First-principles data

Formula; Case; Method; Remark; Computed gap between the highest occupied and lowest unoccupied levels of the thin slab, surface states included, after the step and loss of any gaseous product [eV]; Slab HOMO energy vs. vacuum after reaction, with any gas-phase product removed [eV]; Vacuum-referenced energy of the slab's lowest unoccupied state after reaction and desorption of any volatile product [eV]
(100) silicon with a 2×1 dimer reconstruction and every dimer atom singly Cl-terminated; "etch step (*Si)2(*SiCl)SnCl → the surface without it + SnCl2(g) (SnCl2 leaving, with its neighbour's Cl; Sn in place of the reacting Si atom), 1.18 nm² cell"; HSE06-D3(BJ)//r2SCAN+rVV10; "for the first to leave a perfect terrace; its k-points omit Γ, so the gap may be too wide; other bonds change too"; 1.13; -6.32; -5.19